According to PBEsol, HfSnO4 (space group P-4m2) has a volume of 11.2 Å³ per atom.
According to SevenNet-l3i5 (machine-learned potential), a neutral S vacancy (site 1 of 4) in NbWMo2S8 (space group Pmm2) (24-atom cell, from the pure elements) (remark: doubtful: it includes the strain energy of another functional's geometry) has a formation energy of 2.60 eV.
At the PBEsol level, a (11-20)-oriented surface of GaAlInN3 (space group P3m1) (4.6 Å film) shows a surface energy of 2.17 J/m².
According to PBEsol, a sheet of W2MoReSe7S (remark: doubtful: the cells may be in different spin or electronic states, so their differences needn't come from the stated change) has an energy of mixing from W2MoReS8 and W2MoReSe8 as such sheets of 2.468 meV/atom.
According to PET-OMat-S (machine-learned potential), Y2Al4InGaN8 (space group C2/m) has a volume of 10.8 Å³ per atom.
According to PBE+D4, a (11-20)-oriented surface of ordered Cd0.5Zn0.5S (space group P3m1) (3.9 Å film) has an ionization energy of 6.28 eV.
At the PBEsol level, a (010)-oriented surface of CdZn2O3 (space group Imm2) (20.0 Å film) shows a surface energy of 0.97 J/m².
According to PBE, a Te_{Se} (q = 0) center in a sheet of HfSeTe (48-atom cell) has a work function of 4.73 eV.
At the PBE level, the (11-20) surface of Zn2STe (space group R3m) (8.1 Å film) (remark: doubtful: it includes the strain energy of another functional's geometry) shows a surface energy of 0.15 J/m².
According to PBEsol, a (100)-oriented surface of θ-Al2O3 (space group C2/m) (5.7 Å film) has a surface energy of 0.71 J/m². Measurements on Al2O3 (phase not stated) find a mean surface energy of 0.905 J/m² (polycrystal).
According to PBE+D3(BJ), a (11-20)-oriented surface of ordered Cd0.25Zn0.75O (space group P3m1) (4.9 Å film) has an ionization energy of 5.90 eV.
According to SevenNet-0 (machine-learned potential), a (100)-oriented surface of alpha-cristobalite SiO2 (space group P41212) (10.0 Å film) has a surface energy of 1.86 J/m². When SiO2 (phase not stated) is measured, the mean surface energy is 0.287 J/m².
At the PBE level, a Si_{In} center in a sheet of InSe (1 in 18) (remark: doubtful) shows a work function of 4.05 eV.
According to r2SCAN, a (100)-oriented surface of ordered KCl0.6Br0.4 (space group C2/m) (19.9 Å film) has an ionization energy of 6.56 eV.
According to GFN1-xTB (tight binding), a Sb_{Se} center (next to 2 Mo and 1 W) in a sheet of ordered W0.5Mo0.5Se2 (1 in 24) has a theoretical widest gap near the Fermi level of 1.059 eV and a theoretical gap between filled and empty levels of 0.000 eV.
According to PBEsol, TiPdSi2 (space group Pmn21) has a formation energy of -0.61 eV per atom.